DFT results

| crystal | space group | theory | formation energy from the elements [eV per atom] | observed |
|---|---|---|---|---|
| tetragonal AgFeCa2N | P4/mmm, tetragonal | r²SCAN | -0.51 | - |
| cubic Cu6MgY12 | Im-3, cubic | r²SCAN | -0.15 | - |
| cubic TcZnBa2O6 | Fm-3m, cubic | r²SCAN | -2.30 | - |
| monoclinic AuPd2Ba2 | C2/m, monoclinic | r²SCAN | -0.64 | - |
| PbTe | P63/mmc | r2SCAN+rVV10 | -0.38 | PbTe (cubic, Fm-3m): formation enthalpy -68.6 kJ/mol (298 K) |
| Zr2Co5B4 | Fmmm | r²SCAN | -0.47 | - |
| hexagonal Li2Sb | P-62c, hexagonal | r²SCAN | -0.67 | - |
| monoclinic Sr6PN2F3 | C2/m, monoclinic | r²SCAN | -2.10 | - |
| orthorhombic PuBa5N4F2 | Amm2, orthorhombic | r²SCAN | -1.69 | - |
| La9B3C6I5 | Pmmn | r²SCAN | -0.96 | - |
| tetragonal Al5RhMg | P4/mmm, tetragonal | r²SCAN | -0.36 | - |
| tetragonal CuNa5O2Se | P4/mmm, tetragonal | r²SCAN | -1.27 | - |